Simulation summary

Crystal & Space group & System & Method & ω_p,intra [eV] \\
\hline
rock-salt cadmium telluride & - & - & r2SCAN+rVV10, from the optical spectrum & 3.24 \\
Na2SrPdBi4 & P4/nmm & wavelength: 633, thickness: 10 & r2SCAN+rVV10, from the optical spectrum & 6.12 \\
CHf4N2S2 & P-3m1, #164 & - & r2SCAN+rVV10, from the optical spectrum & 4.01 \\
LuIr2Ge2 & I4/mmm & - & r2SCAN, from the optical spectrum & 4.41 \\
Ir4GeP & P4/mmm & - & r2SCAN, from the optical spectrum & 7.90 \\
Cu2LiP2 & I4/mmm, #139 & wavelength: 633, thickness: 10 & PBE, from the optical spectrum & 4.71 \\
AgPdY2 & Fm-3m, #225 & wavelength: 633, thickness: 10 & PBEsol, from the optical spectrum & 5.40 \\
H7RbRh2 & Cmmm, #65 & - & r2SCAN+rVV10, from the optical spectrum & 4.20 \\
Mg2Pd4SnSi & P4/mmm & - & r2SCAN, from the optical spectrum & 7.02 \\
BaNaP2Pt2 & P-6m2, #187 & wavelength: 532, thickness: 10 & PBEsol, from the optical spectrum & 5.06 \\
CoSc & Pm-3m, #221 & - & r2SCAN, from the optical spectrum & 3.50 \\
Mg6HfAlB4 & P-6m2 & - & r2SCAN, from the optical spectrum & 5.31 \\
CsCl-type CaPd & - & - & r2SCAN, from the optical spectrum & 4.81 \\
IPtSe & P42/mmc, #131 & - & r2SCAN+rVV10, from the optical spectrum & 4.36 \\
Hg2Ta3S6 & P-6m2 & - & r2SCAN, from the optical spectrum & 3.07 \\
MgP4Ru6 & P-6m2, #187 & - & r2SCAN+rVV10, from the optical spectrum & 3.33 \\
BaBiPo8 & R-3m, #166 & - & r2SCAN+rVV10, from the optical spectrum & 2.72 \\
CaPd2Tl & Fm-3m, #225 & - & r2SCAN, from the optical spectrum & 6.42 \\
TaTe6W2 & Cm, #8 & wavelength: 633, thickness: 10 & r2SCAN, from the optical spectrum & 2.11 \\
α-molybdenum disilicide & - & - & r2SCAN+rVV10, from the optical spectrum & 2.33 \\
Ac2Mo3Si4 & P21/c, #14 & - & r2SCAN, from the optical spectrum & 1.93 \\
AlC2Lu2Ta & P63/mmc, #194 & - & r2SCAN, from the optical spectrum & 4.66 \\
C3In2Zr5 & R-3m, #166 & - & r2SCAN, from the optical spectrum & 3.56 \\
Ga2LaRh3 & P6/mmm, #191 & wavelength: 633, thickness: 10 & r2SCAN+rVV10, from the optical spectrum & 5.39 \\